Simulation summary

GeSiO4 (C2221), F substituting for O (site 2 of 2), 1 in 16; SCAN; total spin moment m_s of the cell 1 μ_B; largest local spin magnetic moment μ_spin 0.377 μ_B
trigonal MgMnMo₂N₄ (No. 164), C-on-N substitution (next to 3 Mn and 3 Mo), 6.25% C; HSE; total spin moment m_s of the cell 19 μ_B; largest local spin magnetic moment μ_spin 4.106 μ_B
rhombohedral KBr (No. 166), Ba-on-K substitution, under -2.4% of biaxial strain in the (111) plane, 6.25% Ba; GGA-PBE (remark: doubtful: the moment doesn't fit the electron count, so bands are partly filled on this k-mesh); total spin moment m_s of the cell 0.750 μ_B; largest local spin magnetic moment μ_spin 0.024 μ_B
InSe, Pb-on-In substitution in a sheet, 1 in 18; PBE+D3 (remark: doubtful); total spin moment m_s of the cell 0.500 μ_B; largest local spin magnetic moment μ_spin 0.079 μ_B
monoclinic Be₂Cd₂HgTe₅ (No. 8), Sb-on-Te substitution (next to 1 Cd and 3 Hg), 1 in 15; r²SCAN (remark: doubtful: the moment doesn't fit the electron count, so bands are partly filled on this k-mesh); total spin moment m_s of the cell 0.548 μ_B; largest local spin magnetic moment μ_spin 0.070 μ_B
InGa2Al3N6 (P3m1), neutral Al vacancy (site 2 of 3), 36-atom cell; r2SCAN+rVV10 (remark: doubtful: the moment doesn't fit the electron count, so bands are partly filled on this k-mesh); total spin moment m_s of the cell 2.75 μ_B; largest local spin magnetic moment μ_spin 0.494 μ_B
rhombohedral Zn₃InAlO₆ (No. 160), neutral vacant Zn site (site 2 of 3), 33-atom cell; PBEsol+D3(BJ); total spin moment m_s of the cell 2 μ_B; largest local spin magnetic moment μ_spin 0.442 μ_B
tetragonal BaTiO3 (P4mm), neutral Ti vacancy, 40-atom cell; GGA-PBEsol; total spin moment m_s of the cell 3.999 μ_B; largest local spin magnetic moment μ_spin 0.472 μ_B